DFT results

1. HfNb2B4 [Immm]: r²SCAN ΔE_f -0.93 eV atom⁻¹